Computed values

Calculations on an O atom (bonded to 3 In; 3.19 Å from the defect) at an O vacancy holding two H (charge 0; as two H on metals; the missing O was bonded to 2 In and 2 Zn; nearest metals In at 2.0 Å, Zn at 2.2 Å, In at 2.3 Å, Zn at 2.5 Å and Zn at 3.5 Å) in amorphous InGaZnO4 with a low mass density of 5.53 g cm⁻³ with LAK on r2SCAN geometries (remark: such values missed their lab check; a learned potential made the glass) yield a quadrupole coupling C_Q of ¹⁷O of 3.56 MHz.
Calculations on an O atom (bonded to 1 In and 2 Ga at 1.86 to 2.18 Å) in a-In–Ga–Zn–O with cation ratio In:Ga:Zn = 1:3:2 (melt-quench model no. 3, without defects) with r2SCAN with semicore states (remark: such values missed their lab check; a learned potential made the glass) yield a quadrupole coupling C_Q of ¹⁷O of 4.57 MHz.
Calculations on an O atom (bonded to 2 In and 1 Ga; to 2 In and 2 Ga without the defect; 3.34 Å from the defect) at an O vacancy holding two H (charge +2; as one H on metal and a hydroxyl; the missing O was bonded to 1 In, 1 Ga and 1 Zn; nearest metals Ga at 1.8 Å, Zn at 2.1 Å, In at 2.1 Å, Ga at 3.0 Å and Zn at 3.6 Å) in amorphous In-Ga-Zn oxide (In:Ga:Zn = 2:1:1) with r2SCAN meta-GGA (remark: such values missed their lab check; a learned potential made the glass; includes a lasting rearrangement of the glass; the sign means little, as η is near 1) yield a quadrupole coupling C_Q of ¹⁷O of -3.68 MHz and a field-gradient asymmetry η of 0.96.
With LAK on r2SCAN geometries, we obtain for an O atom (bonded to 2 In and 2 Zn; 3.12 Å from the defect) at interstitial H (charge +1; as a hydroxyl; nearest metals Zn at 2.4 Å, In at 2.5 Å, Ga at 2.6 Å, Ga at 2.9 Å and In at 2.9 Å) in amorphous In-Ga-Zn oxide (In:Ga:Zn = 3:1:2) (remark: such values missed their lab check; a learned potential made the glass; includes a lasting rearrangement of the glass) a quadrupole coupling C_Q of ¹⁷O of 3.51 MHz.
With r2SCAN meta-GGA, we obtain for an O atom (bonded to 4 In at 2.12 to 2.30 Å) (the lower in coupling of 2 such) in amorphous In-Ga-Zn oxide (In:Ga:Zn = 10:1:1) (defect-free, quenched sample 4) (remark: such values missed their lab check; a learned potential made the glass) a quadrupole coupling C_Q of ¹⁷O of 1.35 MHz and a field-gradient asymmetry η of 0.88.
Calculations on an O atom (bonded to 2 In and 1 Ga; 2.58 Å from the defect) at interstitial H (charge -1; as a hydroxyl; nearest metals Ga at 2.4 Å, Ga at 2.5 Å, In at 2.7 Å, Ga at 2.8 Å and In at 3.0 Å) in amorphous In-Ga-O with In:Ga = 3:1 with HSE06 on r2SCAN geometries (remark: such values missed their lab check; a learned potential made the glass; it may ionize in a larger cell; metals trap two of the electrons, and in HSE06 such forms are almost never as stable as charge +1; includes a lasting rearrangement of the glass) yield a quadrupole coupling C_Q of ¹⁷O of 4.59 MHz.
Calculations on an O atom (bonded to 1 In, 2 Ga and 1 Zn; to 2 Ga and 1 Zn without the defect; 3.04 Å from the defect) at an O vacancy (charge 0; the missing O was bonded to 2 In and 2 Zn; nearest metals Zn at 1.7 Å, In at 2.2 Å, In at 2.6 Å, Zn at 3.0 Å and Ga at 3.1 Å) in a-In–Ga–Zn–O with cation ratio In:Ga:Zn = 1:1:2 with r2SCAN meta-GGA (remark: such values missed their lab check; a learned potential made the glass) yield a quadrupole coupling C_Q of ¹⁷O of 3.52 MHz and a field-gradient asymmetry η of 0.58.
With HSE06 on r2SCAN geometries, we obtain for an O atom (bonded to 1 In, 1 Ga and 2 Zn at 1.85 to 2.20 Å) in a-In–Ga–Zn–O with cation ratio In:Ga:Zn = 2:1:2 (melt-quench model no. 4, without defects) (remark: such values missed their lab check; a learned potential made the glass) a quadrupole coupling C_Q of ¹⁷O of -2.45 MHz.
With r2SCAN meta-GGA, we obtain for an O atom (bonded to 2 In, 1 Ga and 1 Zn; 2.81 Å from the defect) at an O vacancy holding one H (charge -1; as H on metal; the missing O was bonded to 3 In; nearest metals In at 1.7 Å, In at 2.1 Å, In at 2.3 Å, Ga at 3.0 Å and Zn at 3.1 Å) in a-In–Ga–Zn–O with cation ratio In:Ga:Zn = 4:2:3 (remark: such values missed their lab check; a learned potential made the glass; it may ionize in a larger cell; metals trap two of the electrons, and in HSE06 such forms are almost never as stable as charge +1) a quadrupole coupling C_Q of ¹⁷O of 2.69 MHz and a field-gradient asymmetry η of 0.74.
With r2SCAN with semicore states, we obtain for an O atom (bonded to 3 Ga at 1.90 to 1.93 Å) (the lower in coupling of 2 such) in amorphous Ga2O3 (a-Ga2O3) (melt-quench model no. 2, without defects) (remark: such values missed their lab check; a learned potential made the glass) a quadrupole coupling C_Q of ¹⁷O of 5.81 MHz.
Calculations on an O atom (bonded to 1 In and 3 Zn at 1.94 to 2.17 Å) in amorphous In-Zn-O with In:Zn = 1:2 (melt-quench model no. 2, without defects) with LAK on r2SCAN geometries (remark: such values missed their lab check; a learned potential made the glass) yield a quadrupole coupling C_Q of ¹⁷O of 1.39 MHz.
Calculations on an O atom (bonded to 1 In, 1 Ga and 2 Zn; 3.50 Å from the defect) at interstitial H (charge -1; as a hydroxyl; nearest metals Zn at 2.4 Å, Zn at 2.6 Å, Zn at 2.6 Å, Ga at 2.7 Å and In at 2.7 Å) in a-In–Ga–Zn–O with cation ratio In:Ga:Zn = 1:1:4 with LAK on r2SCAN geometries (remark: such values missed their lab check; a learned potential made the glass; the structure isn't a minimum in HSE06; it may ionize in a larger cell; metals trap two of the electrons, and in HSE06 such forms are almost never as stable as charge +1) yield a quadrupole coupling C_Q of ¹⁷O of -2.64 MHz.
Calculations on an O atom (bonded to 2 Ga and 1 Zn; 2.82 Å from the defect) at an O vacancy (charge +2; the missing O was bonded to 1 Ga and 2 Zn; nearest metals Ga at 2.3 Å, Zn at 2.9 Å, Ga at 2.9 Å, Zn at 2.9 Å and Ga at 3.3 Å) in amorphous Ga-Zn-O with Ga:Zn = 5:1 with LAK on r2SCAN geometries (remark: such values missed their lab check; a learned potential made the glass; the sign means little, as η is near 1) yield a quadrupole coupling C_Q of ¹⁷O of -4.15 MHz.